Computed values

cubic Co1 Si1 in P213, no. 198, B bound to the Co vacancy, B coordination: 3 Co + 4 Si / RPBE on rescaled r2SCAN geometries (remark: not checked against measurements) / binding energy of interstitial boron to the vacancy excluding ZPE (positive for attraction) 0.40 eV / B–vacancy binding energy (relative to interstitial B, positive for attraction, with r2SCAN ZPE correction) 0.45 eV